Computed values

compound; symmetry; method; result
triclinic Ca3Fe2Mo2O12; #1; r2SCAN+U; splitting between the top valence band and the next same-spin band 0.02 eV
monoclinic TaPd4Pt; #12; r2SCAN meta-GGA; "5d orbital population per Ta atom (occupied states) 3.6; band center ε_5d − E_F of occupied Ta states -3.44 eV; 4d orbital population per Pd atom (occupied states) 9.2; band center ε_4d − E_F of occupied Pd states -3.32 eV; 5d orbital population per Pt atom (occupied states) 9.0; band center ε_5d − E_F of occupied Pt states -3.52 eV"